Relaxed structures from a DFT study of Si on Al's site near the interface of amorphous Al2O3 on amorphous InGaZn4O7

They can include metastable forms and reference structures, such as a clean host or a free molecule. Learned potentials proposed many of the starting structures, and made any amorphous part.

A periodic cell (Al51Ga11In11O155SiZn44, charge +1), relaxed in r2SCAN:
273
Lattice="11 0 0 0 11 0 0 0 25.5228" pbc="T T T"
Zn 2.417 6.867 0.134
O 5.67 3.933 0.198
Zn 3.733 4.355 0.182
O 8.661 7.761 0.183
Zn 0.634 1.372 0.269
Al 10.78 4.64 0.351
Zn 5.151 8.575 0.436
Ga 6.685 0.509 0.565
O 7.139 9.768 0.604
In 7.654 5.821 0.688
Zn 10.597 7.818 0.666
O 3.253 8.795 0.722
O 3.064 5.641 1.412
Zn 8.68 2.295 1.478
O 6.073 7.193 1.471
O 3.969 1.886 1.649
O 10.482 1.556 1.835
O 7.839 3.981 2.079
O 10.927 4.505 2.131
In 7.806 8.46 2.145
O 6.907 1.367 2.17
O 0.875 7.583 2.205
In 5.784 3.208 2.318
Zn 4.502 6.543 2.431
O 8.726 6.587 2.547
Zn 1.434 5.729 2.584
Zn 2.374 8.89 2.578
O 1.743 10.722 2.688
Zn 10.814 10.873 2.836
Ga 3.079 0.963 3.017
O 9.58 9.371 2.977
Zn 0.371 2.802 3.165
O 4.886 4.874 3.322
Zn 10.52 7.714 3.65
O 3.791 7.936 3.616
O 6.962 9.592 3.649
In 8.98 4.833 3.67
O 4.404 0.004 3.829
O 2.193 2.427 3.791
Zn 6.312 0.627 3.898
O 5.523 2.526 4.385
O 1.994 5.468 4.457
Zn 5.287 8.946 4.452
Ga 8.653 10.024 4.603
O 10.226 3.361 4.699
In 3.442 3.829 4.684
O 10.297 0.182 4.788
Zn 5.742 5.744 4.851
O 0.92 8.39 4.948
O 9.982 6.282 5.056
Zn 2.607 7.334 5.088
O 7.574 5.031 5.285
O 7.684 0.432 5.38
Zn 0.866 10.283 5.499
O 6.337 7.389 5.57
Zn 4.264 0.487 5.717
In 0.415 4.814 5.751
O 8.938 8.615 5.751
Zn 9.431 1.597 5.911
Ga 8.108 6.867 5.924
O 4.656 4.657 6.104
O 2.42 0.211 6.213
In 6.451 3.236 6.199
O 5.081 9.756 6.204
O 1.86 3.566 6.657
In 10.707 7.882 6.692
O 3.256 7.741 6.854
Zn 6.644 10.798 6.933
O 5.379 1.45 7.03
Zn 1.538 1.648 7.051
O 8.195 2.47 7.146
Zn 5.354 8.161 7.266
O 0.59 6.113 7.461
O 0.702 9.515 7.474
Zn 2.803 9.583 7.454
O 10.704 1.484 7.575
O 8.773 6.919 7.727
Zn 4.661 5.093 7.993
O 6.227 4.017 8.222
Zn 2.365 6.769 8.23
O 6.742 9.585 8.435
Zn 9.692 2.858 8.545
Ga 1.957 3.825 8.528
O 5.568 6.74 8.531
Zn 4.221 1.179 8.57
Zn 10.993 10.869 8.665
Zn 6.977 2.329 8.797
O 2.545 2.106 8.891
Zn 7.257 5.606 8.888
O 3.829 10.295 8.943
Zn 10.219 5.689 8.955
O 3.097 5.109 9.137
In 8.339 8.495 9.202
O 8.757 4.459 9.335
O 0.369 3.972 9.413
O 9.478 10.153 9.716
O 2.3 7.734 9.837
O 5.66 1.377 9.928
O 8.543 2.025 10.063
Zn 5.656 10.211 10.073
O 10.361 7.149 10.22
O 1.129 10.968 10.255
O 7.471 7.048 10.417
Zn 5.463 7.275 10.387
In 2.798 9.597 10.706
Ga 8.514 0.374 10.857
In 2.1 1.69 10.983
Ga 1.009 7.252 11.025
Ga 8.374 3.658 11.1
Zn 3.399 5.088 11.225
O 6.545 3.889 11.313
O 4.715 8.828 11.258
Ga 5.35 2.457 11.374
Zn 0.354 4.363 11.378
Zn 10.752 10.008 11.421
O 7.12 10.359 11.353
O 3.647 3.169 11.503
Zn 8.915 6.908 11.732
O 3.416 0.294 11.839
O 9.555 4.922 11.827
O 4.866 6.127 11.914
O 1.626 5.753 12.019
O 1.118 8.79 12.021
O 9.726 0.41 12.228
O 0.675 2.638 12.173
O 9.286 8.625 12.615
Zn 6.393 5.293 12.726
O 8.376 2.607 12.835
Zn 4.627 7.802 12.977
Zn 7.635 9.552 13.021
O 5.548 1.622 13.117
Ga 10.123 1.987 13.162
Al 4.037 0.5 13.444
O 7.926 6.203 13.571
Zn 10.891 8.518 13.639
Zn 9.59 5.249 13.788
O 2.913 7.477 13.86
Zn 4.248 3.233 14.046
Al 1.901 6.022 13.995
Ga 7.023 2.45 14.062
O 6.236 8.279 14.102
Zn 1.524 2.653 14.155
O 2.66 4.393 14.2
O 0.113 6.629 14.198
O 3.137 1.63 14.341
O 6.118 4.098 14.299
O 0.159 1.22 14.441
O 10.403 3.658 14.36
O 4.096 9.937 14.368
O 7.065 10.61 14.605
O 1.109 9.514 14.785
Al 7.497 7.278 14.917
Al 2.73 8.827 14.973
Al 5.66 9.715 15.231
Al 0.3 10.903 15.496
O 7.681 1.903 15.696
O 8.932 7.863 15.774
Al 8.031 0.208 15.913
O 1.685 5.901 15.933
O 9.612 10.445 15.91
Al 5.8 4.759 16.037
O 4.289 5.734 15.993
Al 0.095 6.66 16.039
O 4.545 3.275 16.116
Al 10.638 3.692 16.084
Al 2.882 4.432 16.116
O 1.367 3.168 16.25
O 6.836 6.343 16.253
O 9.963 5.364 16.491
O 5.121 0.198 16.646
O 2.947 8.239 16.601
O 6.187 8.914 16.697
Al 9.641 8.977 16.897
O 0.958 0.222 17.033
O 7.248 4.112 17.021
O 0.184 8.113 17.118
Al 4.646 1.84 17.161
O 9.705 2.758 17.192
Al 3.447 6.553 17.385
Al 1.498 1.774 17.452
Al 7.802 2.466 17.5
Al 8.414 5.364 17.462
O 7.597 0.145 17.675
Al 6.434 7.492 17.767
O 3.02 4.763 17.887
Al 5.969 10.29 17.946
O 3.129 2.005 18.015
Al 1.759 8.679 18.009
O 6.033 2.263 18.251
O 5.003 6.666 18.446
O 2.838 9.973 18.52
O 7.783 6.629 18.575
O 9.281 9.521 18.566
O 2.338 7.166 18.713
O 0.869 2.684 18.841
O 9.189 4.604 18.992
O 8.621 1.962 19.134
Al 10.079 3.046 19.052
Al 2.534 3.559 19.053
O 6.244 8.908 19.065
Al 8.749 0.2 19.216
O 0.681 8.921 19.694
O 4.907 10.979 19.718
Al 5.759 3.108 19.753
Al 9.975 8.526 19.815
Si 3.421 10.274 19.931
O 6.545 4.689 20.025
O 1.414 4.87 19.992
Al 5.349 5.972 20.036
O 3.982 3.224 20.134
Al 8.295 5.637 20.112
Al 2.267 6.369 20.214
O 10.505 0.459 20.384
O 9.549 6.975 20.374
Al 5.492 8.702 20.604
O 7.713 10.887 20.631
O 3.822 5.755 20.803
O 3.645 8.802 20.796
Al 0.667 10.231 20.83
O 2.315 0.042 20.879
O 10.441 3.161 20.949
Al 6.111 0.438 21.149
O 5.91 2.166 21.228
O 6.091 7.154 21.171
Al 0.762 4.199 21.421
O 9.591 9.231 21.445
Al 10.63 1.625 21.731
Al 4.203 2.75 21.871
O 1.874 6.855 21.907
O 5.603 9.873 21.872
O 8.505 5.631 21.991
Al 9.141 7.396 22.085
O 2.402 3.759 22.152
Al 8.514 10.518 22.219
O 9.229 1.189 22.632
Al 3.52 5.401 22.575
Al 3.047 8.179 22.595
O 0.844 10.127 22.628
Al 2.326 0.375 22.747
O 3.934 1.182 22.688
O 1.065 1.746 22.84
O 4.841 4.152 22.871
O 10.984 4.831 22.927
O 7.753 8.025 22.971
O 6.847 0.427 23.067
O 4.308 7.005 23.08
Al 6.108 7.282 23.084
O 10.483 7.54 23.245
Al 9.091 4.655 23.302
O 7.669 3.47 23.404
O 3.349 9.844 23.436
Al 5.175 10.474 23.506
Al 7.905 1.744 23.619
Al 0.894 6.436 23.552
Al 10.678 9.272 23.692
Al 1.741 3.384 23.823
O 9.052 9.964 23.889
Al 6.17 4.281 24.023
O 2.412 5.266 24.05
O 1.972 7.93 24.077
O 6.607 5.958 24.223
O 5.884 8.844 24.202
Al 7.796 8.895 24.592
O 3.142 2.827 24.749
Al 2.186 9.542 24.992
O 5.078 0.385 25.119
O 0.53 3.217 25.148
O 9.193 4.804 25.089
O 2.201 0.385 25.15
O 8.018 1.537 25.331
O 0.386 9.465 25.319
O 0.463 6.192 25.38
Al 3.665 1.375 25.51

A periodic cell (Al51Ga11In11O155SiZn44, charge +1), relaxed in HSE06:
273
Lattice="11 0 0 0 11 0 0 0 25.5228" pbc="T T T"
Al 3.626 1.371 0.027
Zn 3.571 4.405 0.033
Zn 0.564 1.36 0.218
O 5.522 3.909 0.156
O 8.575 7.773 0.154
Al 10.701 4.595 0.315
Zn 2.231 7.006 0.382
Zn 10.527 7.927 0.426
Zn 5.099 8.63 0.378
Ga 6.644 0.507 0.499
O 7.015 9.741 0.557
In 7.588 5.832 0.668
O 3.211 8.868 0.767
Zn 8.62 2.301 1.408
O 3.001 5.627 1.411
O 6.022 7.206 1.414
O 3.959 1.881 1.68
O 10.432 1.564 1.828
O 6.871 1.373 2.095
O 7.777 3.988 2.053
O 10.887 4.483 2.094
O 0.879 7.618 2.076
In 7.758 8.462 2.102
In 5.725 3.211 2.264
Zn 4.467 6.53 2.377
O 8.665 6.591 2.532
Zn 1.37 5.706 2.568
Zn 2.375 8.926 2.623
Zn 10.736 10.908 2.821
O 9.543 9.368 2.941
Ga 3.058 0.975 3.043
O 1.689 10.709 2.992
Zn 0.34 2.808 3.154
O 4.873 4.884 3.305
Zn 10.503 7.71 3.534
In 8.94 4.835 3.636
O 3.798 7.923 3.614
O 6.957 9.586 3.623
O 4.408 0.029 3.833
O 2.186 2.464 3.788
Zn 6.314 0.655 3.853
O 5.559 2.551 4.357
O 1.962 5.471 4.441
Zn 5.291 8.949 4.439
In 3.441 3.869 4.636
Ga 8.635 10.005 4.588
O 10.212 3.41 4.676
O 10.268 0.159 4.793
Zn 5.755 5.72 4.838
O 0.924 8.382 4.857
O 9.969 6.309 5.012
Zn 2.611 7.322 5.075
O 7.583 5.027 5.279
Zn 0.969 10.31 5.297
O 7.665 0.416 5.357
O 6.34 7.375 5.558
Zn 4.26 0.483 5.717
In 0.391 4.834 5.734
O 8.922 8.621 5.768
Zn 9.408 1.533 5.947
Ga 8.115 6.864 5.904
O 4.643 4.641 6.087
O 2.413 0.238 6.211
In 6.447 3.222 6.187
O 5.07 9.744 6.199
In 10.734 7.919 6.59
O 1.805 3.593 6.682
O 3.239 7.73 6.851
Zn 6.62 10.804 6.912
O 5.37 1.46 7.021
Zn 1.518 1.672 7.04
O 8.185 2.456 7.151
Zn 5.321 8.13 7.23
O 0.559 6.157 7.425
O 0.727 9.492 7.437
Zn 2.79 9.596 7.44
O 10.7 1.471 7.604
O 8.736 6.908 7.724
Zn 4.684 5.117 7.976
O 6.254 4.042 8.197
Zn 2.327 6.788 8.242
Ga 1.969 3.839 8.537
O 5.602 6.758 8.538
O 6.761 9.651 8.453
Zn 4.235 1.186 8.579
Zn 9.702 2.857 8.557
Zn 0.035 10.826 8.646
Zn 6.994 2.366 8.809
Zn 7.311 5.627 8.834
O 2.559 2.126 8.909
O 3.836 10.303 8.931
Zn 10.251 5.716 8.966
O 3.118 5.122 9.126
In 8.321 8.511 9.129
O 0.398 4.009 9.438
O 8.787 4.465 9.355
O 9.504 10.115 9.705
O 5.681 1.406 9.938
O 2.354 7.734 9.866
O 8.564 2.037 10.093
Zn 5.699 10.239 10.095
O 10.459 7.115 10.283
O 1.169 10.954 10.255
O 7.541 7.091 10.413
Zn 5.532 7.272 10.402
In 2.848 9.606 10.692
Ga 8.564 0.362 10.828
In 2.14 1.682 10.98
Ga 8.424 3.674 11.117
Ga 1.096 7.25 11.08
Zn 3.473 5.095 11.229
O 4.761 8.835 11.248
Ga 5.397 2.46 11.404
O 6.608 3.872 11.391
Zn 0.405 4.386 11.401
Zn 10.787 9.956 11.393
O 7.166 10.394 11.385
O 3.699 3.173 11.53
Zn 8.985 6.945 11.724
O 3.47 0.307 11.828
O 9.598 4.925 11.857
O 4.947 6.13 11.95
O 1.709 5.756 12.071
O 1.194 8.802 12.056
O 9.783 0.396 12.19
O 0.72 2.634 12.167
O 9.388 8.626 12.677
Zn 6.46 5.281 12.798
O 8.47 2.63 12.92
Zn 4.722 7.834 12.975
Zn 7.742 9.58 13.03
Ga 10.186 1.943 13.127
O 5.615 1.624 13.15
Al 4.1 0.529 13.427
O 7.99 6.207 13.636
Zn 0.015 8.57 13.696
Zn 9.67 5.275 13.804
O 3.008 7.522 13.897
Al 2.004 6.061 14.041
Ga 7.104 2.411 14.118
Zn 4.286 3.238 14.085
O 6.332 8.303 14.12
Zn 1.548 2.696 14.155
O 3.163 1.647 14.303
O 2.716 4.421 14.268
O 0.232 6.67 14.26
O 4.218 9.982 14.347
O 10.579 3.756 14.413
O 6.158 4.044 14.373
O 0.167 1.264 14.472
O 7.191 10.626 14.634
O 1.228 9.629 14.849
Al 2.844 8.917 14.943
Al 7.573 7.301 14.976
Al 5.777 9.726 15.244
Al 0.371 10.998 15.579
O 7.777 1.883 15.783
O 9.026 7.838 15.858
Al 8.118 0.179 15.986
O 4.351 5.67 16.029
O 1.828 6.002 16.028
O 9.711 10.439 15.992
Al 10.76 3.783 16.129
Al 5.89 4.764 16.073
Al 0.193 6.702 16.077
O 4.528 3.208 16.206
Al 2.953 4.419 16.172
O 1.49 3.235 16.31
O 6.852 6.351 16.261
O 5.26 0.142 16.609
O 10.082 5.424 16.598
O 3.169 8.415 16.59
O 6.339 8.889 16.705
O 7.361 4.139 17.018
Al 9.726 8.967 16.972
O 0.949 0.486 17.096
Al 4.816 1.766 17.146
O 0.326 8.195 17.086
O 9.856 2.859 17.257
Al 3.496 6.485 17.402
Al 7.952 2.527 17.529
Al 8.499 5.398 17.521
Al 1.558 1.99 17.582
O 7.697 0.014 17.731
Al 6.41 7.461 17.803
Al 1.921 8.648 17.833
O 3.063 4.727 17.956
Al 6.061 10.227 17.961
O 3.249 1.456 18.087
O 6.14 2.292 18.234
O 5.013 6.574 18.438
O 7.773 6.63 18.588
O 2.433 7.209 18.631
O 9.464 9.456 18.666
O 2.362 10.05 18.83
O 1.076 2.945 18.967
O 8.768 1.906 19.096
Al 10.168 3.102 19.108
O 9.146 4.595 19.078
O 5.964 8.852 19.086
Al 8.896 0.146 19.224
Si 3.323 0.294 19.264
O 4.938 0.105 19.403
Al 2.505 4.207 19.514
Al 5.745 3.12 19.719
O 6.452 4.709 20.047
O 0.747 8.479 20.046
Al 10.01 8.517 20.038
O 3.954 3.146 20.108
O 1.131 5.326 20.066
Al 8.186 5.647 20.147
Al 5.19 5.943 20.075
O 10.703 0.302 20.25
Al 2.058 6.964 20.333
Al 1.147 10.172 20.445
O 9.366 7.008 20.464
O 3.565 5.611 20.638
Al 5.04 8.649 20.577
O 7.732 10.809 20.553
O 2.501 0.455 20.69
O 10.491 3.083 20.947
Al 6.118 0.37 21
O 3.306 8.362 20.973
O 5.912 2.099 21.141
O 5.857 7.167 21.18
Al 0.553 4.403 21.418
Al 10.729 1.483 21.648
O 9.564 9.224 21.619
O 5.297 9.969 21.687
Al 4.272 2.669 21.841
O 2.179 3.796 22.017
O 8.37 5.574 22.014
O 1.831 6.675 22.13
Al 9.04 7.309 22.182
Al 8.427 10.493 22.211
O 0.998 10.09 22.312
O 9.234 1.143 22.505
Al 3.286 5.359 22.507
Al 2.371 0.344 22.576
O 3.968 1.157 22.711
Al 2.981 8.083 22.747
O 4.719 4.11 22.811
O 6.83 0.353 22.937
O 1.091 1.634 22.859
O 10.779 4.852 22.956
O 7.642 7.974 22.977
O 4.22 6.848 23.149
Al 5.989 7.231 23.072
Al 8.949 4.612 23.337
O 10.449 7.522 23.254
O 7.557 3.399 23.386
Al 10.632 9.329 23.354
Al 5.064 10.538 23.409
Al 7.902 1.681 23.534
O 3.261 9.868 23.476
Al 1.659 3.288 23.749
Al 0.826 6.378 23.651
O 8.971 9.966 23.87
Al 6.048 4.242 24
O 2.279 5.106 24.069
O 5.764 8.874 24.091
O 6.56 5.9 24.198
O 1.95 7.887 24.216
Al 7.715 8.9 24.545
O 3.039 2.75 24.719
O 0.309 9.562 25.049
Al 2.129 9.591 25.004
O 5.053 0.431 25.058
O 0.404 3.17 25.064
O 9.082 4.75 25.114
O 8.008 1.478 25.251
O 0.347 6.17 25.407
O 2.178 0.351 25.453

A periodic cell (Al51Ga11In11O155SiZn44, charge +1), relaxed in HSE06:
273
Lattice="11 0 0 0 11 0 0 0 25.5228" pbc="T T T"
Al 3.607 1.399 0.041
Zn 3.574 4.438 0.037
O 8.564 7.799 0.141
Zn 0.531 1.367 0.222
O 5.527 3.961 0.154
Al 10.675 4.614 0.318
Zn 2.204 7.028 0.416
Zn 10.514 7.955 0.403
Zn 5.094 8.658 0.379
Ga 6.632 0.531 0.512
O 7.009 9.767 0.562
In 7.577 5.852 0.652
O 3.208 8.894 0.782
Zn 8.612 2.312 1.426
O 2.993 5.643 1.423
O 6.015 7.223 1.404
O 3.96 1.905 1.692
O 10.418 1.571 1.84
O 7.774 4.005 2.05
O 6.865 1.389 2.112
O 10.872 4.496 2.097
O 0.88 7.632 2.072
In 7.755 8.476 2.094
In 5.725 3.229 2.266
Zn 4.468 6.543 2.377
O 8.662 6.605 2.52
Zn 1.362 5.711 2.578
Zn 2.379 8.938 2.641
Zn 10.738 10.915 2.831
O 9.541 9.377 2.938
Ga 3.058 0.987 3.048
O 1.688 10.719 3.003
Zn 0.337 2.816 3.155
O 4.874 4.897 3.307
Zn 10.5 7.717 3.529
In 8.942 4.848 3.629
O 3.8 7.928 3.622
O 6.955 9.588 3.624
O 4.405 0.036 3.836
O 2.18 2.472 3.793
Zn 6.31 0.66 3.86
O 5.548 2.562 4.362
O 1.963 5.469 4.444
Zn 5.297 8.945 4.447
In 3.448 3.869 4.637
Ga 8.633 10.004 4.588
O 10.209 3.411 4.676
O 10.268 0.155 4.8
Zn 5.756 5.724 4.843
O 0.926 8.38 4.855
O 9.976 6.308 5.006
Zn 2.613 7.318 5.078
O 7.585 5.032 5.277
Zn 0.968 10.305 5.308
O 7.663 0.414 5.359
O 6.343 7.377 5.563
Zn 4.263 0.478 5.722
In 0.392 4.825 5.734
O 8.926 8.617 5.762
Zn 9.411 1.532 5.943
Ga 8.116 6.864 5.906
O 4.645 4.644 6.091
O 2.418 0.229 6.221
In 6.449 3.223 6.187
O 5.072 9.74 6.206
In 10.736 7.907 6.587
O 1.81 3.583 6.684
O 3.245 7.72 6.853
Zn 6.627 10.791 6.917
O 5.38 1.452 7.023
Zn 1.521 1.665 7.039
O 8.192 2.457 7.143
Zn 5.33 8.126 7.238
O 0.564 6.145 7.425
O 0.731 9.48 7.436
Zn 2.795 9.583 7.443
O 10.706 1.456 7.603
O 8.746 6.902 7.722
Zn 4.69 5.108 7.981
O 6.258 4.03 8.199
Zn 2.335 6.771 8.238
Ga 1.977 3.824 8.538
O 5.609 6.747 8.54
O 6.778 9.629 8.453
Zn 4.242 1.167 8.574
Zn 9.71 2.844 8.551
Zn 0.042 10.814 8.647
Zn 7.002 2.35 8.799
Zn 7.318 5.614 8.836
O 2.575 2.116 8.919
O 3.851 10.282 8.935
Zn 10.257 5.697 8.964
O 3.125 5.106 9.133
In 8.342 8.493 9.146
O 8.794 4.448 9.348
O 0.404 3.987 9.434
O 9.518 10.105 9.718
O 5.692 1.384 9.928
O 2.357 7.719 9.859
O 8.572 2.015 10.084
Zn 5.712 10.219 10.09
O 1.189 10.942 10.249
O 10.451 7.101 10.278
O 7.55 7.068 10.417
Zn 5.544 7.256 10.403
In 2.861 9.582 10.693
Ga 8.578 0.351 10.844
In 2.161 1.662 10.987
Ga 8.441 3.644 11.107
Ga 1.094 7.228 11.065
Zn 3.476 5.076 11.239
O 4.774 8.815 11.26
Ga 5.422 2.433 11.395
O 6.626 3.848 11.381
Zn 0.425 4.342 11.398
Zn 10.812 9.97 11.398
O 7.172 10.386 11.388
O 3.728 3.153 11.564
Zn 8.994 6.91 11.735
O 3.483 0.281 11.834
O 9.618 4.884 11.849
O 4.961 6.107 11.944
O 1.705 5.729 12.046
O 1.192 8.782 12.042
O 9.8 0.393 12.203
O 0.758 2.606 12.193
O 9.365 8.602 12.681
Zn 6.472 5.257 12.782
O 8.486 2.605 12.915
Zn 4.729 7.797 12.983
Zn 7.733 9.563 13.03
O 5.646 1.588 13.13
Ga 10.218 1.935 13.168
Al 4.144 0.479 13.423
O 8.012 6.158 13.623
Zn 0.003 8.523 13.664
Zn 9.669 5.175 13.798
O 2.996 7.456 13.872
Zn 4.283 3.228 14.017
Al 1.96 6.012 14.029
Ga 7.113 2.398 14.098
Zn 1.607 2.595 14.2
O 2.72 4.392 14.232
O 0.177 6.616 14.198
O 6.361 8.259 14.151
O 3.242 1.589 14.343
O 4.234 9.91 14.328
O 10.563 3.644 14.427
O 6.162 4.025 14.356
O 0.218 1.171 14.466
O 7.175 10.624 14.632
O 1.225 9.532 14.832
Al 2.847 8.845 14.917
Al 7.622 7.246 14.968
Al 5.787 9.69 15.25
Al 0.385 10.9 15.573
O 7.808 1.891 15.773
O 9.112 7.747 15.861
Al 8.134 0.177 15.963
O 4.344 5.68 16.014
O 1.709 5.915 15.969
Al 0.066 6.674 16.025
O 9.692 10.385 15.975
Al 10.857 3.751 16.133
Al 2.946 4.405 16.145
Al 5.857 4.72 16.06
O 4.518 3.221 16.161
O 1.586 3.167 16.28
O 6.91 6.286 16.264
O 10.006 5.312 16.529
O 5.193 0.121 16.595
O 3.174 8.328 16.56
O 6.422 8.912 16.722
Al 9.732 8.939 16.998
O 1.016 0.297 17.095
Al 4.612 1.737 17.075
O 7.295 4.046 17.053
O 0.317 8.14 17.095
O 10.403 2.623 17.359
Al 3.531 6.477 17.415
Al 8.418 5.359 17.467
Al 1.222 1.942 17.584
Al 7.566 2.35 17.559
O 7.628 0.167 17.709
Al 6.426 7.487 17.823
Al 1.921 8.613 17.79
O 3.057 4.741 17.933
Al 6.03 10.274 17.967
O 3.135 1.443 18.069
O 5.895 2.282 18.235
O 5.036 6.581 18.43
O 7.773 6.624 18.567
O 2.46 7.197 18.641
O 9.408 9.513 18.643
O 2.538 9.921 18.838
O 8.607 2.051 18.982
O 9.199 4.637 19.006
O 1.14 2.87 19.099
Al 10.13 3.088 19.117
O 5.936 8.879 19.073
Si 3.314 0.311 19.22
Al 8.889 0.271 19.251
O 4.935 0.127 19.395
Al 2.445 4.09 19.415
Al 5.661 3.167 19.733
O 6.436 4.731 20.039
O 0.768 8.376 20.027
Al 10.05 8.673 20.047
O 3.894 3.202 20.122
O 1.145 5.251 20.064
Al 8.269 5.697 20.097
Al 5.199 5.983 20.086
O 10.438 0.487 20.168
Al 2.018 6.821 20.304
O 9.337 7.149 20.424
Al 5.029 8.731 20.575
Al 1.795 9.67 20.592
O 7.687 10.88 20.552
O 2.544 0.366 20.685
O 3.577 5.717 20.684
Al 6.081 0.435 21.017
O 10.402 3.136 20.955
O 3.217 8.543 21.019
O 5.832 2.151 21.155
O 5.805 7.248 21.182
Al 0.572 4.344 21.428
Al 10.656 1.499 21.586
O 9.598 9.317 21.645
O 5.266 10.027 21.701
Al 4.171 2.733 21.865
O 8.433 5.606 21.961
O 2.204 3.773 22.061
O 1.826 6.71 22.13
Al 9.038 7.358 22.151
Al 8.422 10.568 22.207
O 1.1 9.978 22.288
O 9.205 1.202 22.544
Al 3.292 5.41 22.526
Al 2.329 0.382 22.569
O 3.908 1.208 22.737
O 1.027 1.619 22.817
O 4.7 4.164 22.823
Al 2.946 8.123 22.814
O 6.798 0.409 22.947
O 10.813 4.845 22.961
O 7.64 8.01 22.953
Al 5.979 7.291 23.07
O 4.207 6.916 23.16
O 10.44 7.539 23.239
Al 8.961 4.634 23.305
Al 10.625 9.35 23.326
O 7.544 3.451 23.371
Al 5.049 10.583 23.429
Al 7.87 1.733 23.55
O 3.268 9.895 23.527
Al 0.813 6.392 23.654
Al 1.635 3.323 23.777
O 8.958 10.003 23.869
Al 6.043 4.289 23.99
O 2.274 5.144 24.077
O 5.772 8.915 24.093
O 6.553 5.948 24.171
O 1.922 7.9 24.255
Al 7.711 8.934 24.534
O 3.011 2.783 24.746
O 0.296 9.603 25.027
Al 2.119 9.624 25.029
O 5.039 0.468 25.073
O 0.378 3.182 25.076
O 9.07 4.78 25.089
O 7.975 1.527 25.264
O 0.323 6.187 25.408
O 2.159 0.381 25.484
